Computed values

Q: What does DFT-PBEsol give for oxygen atoms randomly occupying nitrogen lattice sites in TaN (P-6m2) (2.9 defects per 100 lattice sites, i.e. 6% of the N sublattice)?
A: The shortest distance from O to the nearest O is 4.10 Å, the shortest distance from O to the nearest N is 2.87 Å, the shortest distance from O to the nearest Ta is 2.22 Å, the shortest distance from N to the nearest N is 2.87 Å, the shortest distance from N to the nearest Ta is 2.19 Å and the shortest distance from Ta to the nearest Ta is 2.85 Å.

Task: estimate the DFT-PBEsol result for randomly placed interstitial O atoms in Ru2Al3 (I4/mmm) (12.0 per 100 lattice sites) (remark: a cell changed shape, which a film might not allow).
Answer: shortest distance from O to the nearest O 2.49 Å, shortest distance from O to the nearest Ru 2.10 Å, shortest distance from O to the nearest Al 1.76 Å, shortest distance from Ru to the nearest Ru 2.56 Å, shortest distance from Ru to the nearest Al 2.41 Å and shortest distance from Al to the nearest Al 2.63 Å

Task: estimate the DFT-PBEsol result for randomly placed interstitial O atoms in Ni2Al3 (P-3m1) (3.0 per 100 lattice sites, begun on the site that a DFT search chose) (remark: the interstitials may not be on their most stable site; many interstitials left their starting site).
Answer: shortest distance from O to the nearest O 2.62 Å, shortest distance from O to the nearest Ni 1.91 Å, shortest distance from O to the nearest Al 1.79 Å, shortest distance from Ni to the nearest Ni 2.47 Å, shortest distance from Ni to the nearest Al 2.27 Å and shortest distance from Al to the nearest Al 2.63 Å

Task: estimate the DFT-PBEsol result for oxygen atoms inserted at random interstitial positions in Al3Ti (I4/mmm) (D0₂₂-type, defect-to-lattice-site ratio 3.1:100).
Answer: shortest distance from O to the nearest O 2.53 Å, shortest distance from O to the nearest Ti 2.00 Å, shortest distance from O to the nearest Al 1.78 Å, shortest distance from Ti to the nearest Ti 3.62 Å, shortest distance from Ti to the nearest Al 2.55 Å and shortest distance from Al to the nearest Al 2.63 Å

Q: What does DFT-PBEsol give for oxygen atoms inserted at random interstitial positions in Ta (Im-3m) (6.0 defects per 100 lattice sites)?
A: The shortest distance from O to the nearest O is 2.84 Å, the shortest distance from O to the nearest Ta is 1.99 Å and the shortest distance from Ta to the nearest Ta is 2.61 Å.